We ran r2SCAN on AlAsO$_3$ (aluminium arsenite) (R$\bar{3}$) (orbitals: Al As O) and found that its O p contribution to the monolayer conduction band minimum is 14 %.

When GaAsO$_3$ (R$\bar{3}$) (orbitals: As Ga O) is calculated with r2SCAN+rVV10, the O p contribution to the monolayer conduction band minimum is 10 %.

We ran r2SCAN+rVV10 on Na$_2$HfO$_6$H$_6$ (R$\bar{3}$) (orbitals: H Hf Na O) and found that its O p contribution to the monolayer conduction band minimum is 2 %.

When InOI (indium oxide iodide) (Pmmn) (orbitals: I In O) is calculated with r2SCAN+rVV10, the O p contribution to the monolayer conduction band minimum is 1 %.